Computed values

When trigonal K₂Pb₂PSb [P3m1] is calculated with PW91, the hole effective mass (harmonic mean over directions) is 0.242 m₀.

When monoclinic MgHg₃Ge₂Se₈ [C2] (-0.8% (001) biaxial strain) is calculated with DFT-r2SCAN, the hole effective mass (harmonic mean over directions) is 0.787 m₀.

We ran DFT-r2SCAN on trigonal Ga₂AlSb₃ [P3m1] and found that its hole effective mass (harmonic mean over directions) is 0.104 m₀.

When Zn3STe2 [C222] (+1.2% biaxial strain in the (001) plane) is calculated with DFT-PBE, the hole effective mass (harmonic mean over directions) is 0.227 m₀, the strain energy is 1.409 meV atom⁻¹ and the average in-plane stress (tensile positive) is 0.716 GPa.

When orthorhombic CaMgAsI [Pmm2] is calculated with DFT-r2SCAN (remark: doubtful), the hole effective mass (harmonic mean over directions) is 1.855 m₀.

When LaTiTaO6 [Pna21] (-0.75% biaxial strain in the (001) plane) is calculated with DFT-PBE (remark: doubtful), the hole effective mass (harmonic mean over directions) is 1.894 m₀.

We ran DFT-PBE on cubic LaAlO₃ (uniaxial ε_[110] = +3%, ε_⊥ = 0) and found that its hole effective mass (harmonic mean over directions) is 0.936 m₀, its strain energy is 10.72 meV atom⁻¹ and its uniaxial tensile stress (negative in compression) is 10.21 GPa.

When orthorhombic Pb₂TiSnO₆ [Pmm2] is calculated with DFT-r2SCAN, the hole effective mass (harmonic mean over directions) is 0.596 m₀.

We ran rVV10 on ZnSn3O4 [P4mm] (remark: doubtful) and found that its hole effective mass (harmonic mean over directions) is 0.913 m₀.

We ran DFT-PBE on tetragonal LaNaOS [P4/nmm] (remark: doubtful) and found that its hole effective mass (harmonic mean over directions) is 0.748 m₀.

We ran PBE+D3(BJ) on trigonal ZrSn₄S₁₀ [P3̄m1] and found that its hole effective mass (harmonic mean over directions) is 0.997 m₀.

When In4Al4As3Sb5 [Pmm2] is calculated with DFT-PBEsol (remark: doubtful: the gap is so narrow that the bands may be inverted), the hole effective mass (harmonic mean over directions) is 0.065 m₀.

When cubic Be₄SeS₃ [P4̄3m] is calculated with PBEsol+D3(BJ), the hole effective mass (harmonic mean over directions) is 0.415 m₀.

When NaLaSn2O6 [I-42m] is calculated with BLYP, the hole effective mass (harmonic mean over directions) is 1.345 m₀.

When monoclinic Ag₂PbO₂ [C2/c] ((001)-plane biaxial strain: -4.5%, cell clamped out of plane) is calculated with DFT-r2SCAN (remark: doubtful), the hole effective mass (harmonic mean over directions) is 1.032 m₀.

We ran DFT-PBE on trigonal YInGa₂O₆ [P3̄m1] and found that its hole effective mass (harmonic mean over directions) is 1.978 m₀.